Calculated properties

Sn6Si5C (space group Cm), P atom occupying a Si lattice site (P_Si) (site 5 of 5), substituted fraction x = 1/15 / DFT-r2SCAN / a-axis lattice constant: 15.28 Å / b: 4.123 Å / c-axis length: 9.920 Å / average distance from the impurity site to the 4 nearest atoms: 2.543 Å / volumetric strain based on volume per atom: 0.031 %
high-pressure clinoenstatite (MgSiO3) (space group C2/c), Sb atom occupying a Si lattice site (Sb_Si), with 12.5% antimony / DFT-r2SCAN / a-axis lattice constant: 9.466 Å / b: 8.878 Å / c-axis length: 5.158 Å / average distance from the impurity site to the 4 nearest atoms: 1.980 Å / volumetric strain based on volume per atom: 4.261 %
Si11C3 (space group Cm), As atom occupying a Si lattice site (As_Si) (site 7 of 11), substituted fraction x = 1/33 / DFT-r2SCAN / a-axis lattice constant: 6.064 Å / b: 3.501 Å / c-axis length: 21.03 Å / average distance from the impurity site to the 4 nearest atoms: 2.333 Å / volumetric strain based on volume per atom: -0.339 %
Hf3GaC (space group Cmcm), Mn atom occupying a Hf lattice site (Mn_Hf) (14-fold site), with 8.33% manganese / DFT-PBEsol / a-axis lattice constant: 3.299 Å / b: 11.38 Å / c-axis length: 8.633 Å / average distance from the impurity site to the 2 nearest atoms: 2.083 Å / volumetric strain based on volume per atom: -2.494 %